According to EAM (force field), the ordered W0.5Mo0.5(001) surface [P2_1/m] (d_slab = 20.5 Å) has a γ_surf of 3.1 J/m^2.

According to PBEsol, the Mn2Fe3(100) surface [C2/m] (d_slab = 10.4 Å) (remark: doubtful: it includes the strain energy of another functional's geometry) has a γ_surf of 3.6 J/m^2.

According to r²SCAN, the monoclinic ZrO2(010) surface [P2_1/c] (d_slab = 7.9 Å) (remark: doubtful: it includes the strain energy of another functional's geometry) has a γ_surf of 2.5 J/m^2. When ZrO2 (monoclinic, P21/c) is measured, the mean surface energy is 2.9 J/m² (surface enthalpy, hydrated surface, averaged over facets, calorimetry on nanoparticles).

At the PET-MAD-S 1.6 (machine-learned potential) level, the (010) surface of MgZnO2 [Cm] (8.3 Å film) shows a γ_surf of 1.4 J/m^2.

According to vdW-DF, the AgCuAl2(11-20) surface [R3m] (d_slab = 8.6 Å) (remark: doubtful: it includes the strain energy of another functional's geometry) has a γ_surf of 0.9 J/m^2.

According to SevenNet-0 (machine-learned potential), the rhombohedral perovskite CsGeBr3(11-20) surface (d_slab = 16.0 Å) has a γ_surf of 0.0 J/m^2.

At the PET-OMat-S (machine-learned potential) level, the tetragonal Fe2As(100) surface [P4/nmm] (d_slab = 3.7 Å) shows a γ_surf of 1.1 J/m^2.

At the PBEsol level, the MnVSi2(100) surface [P2_1] (d_slab = 4.6 Å) shows a γ_surf of 2.3 J/m^2.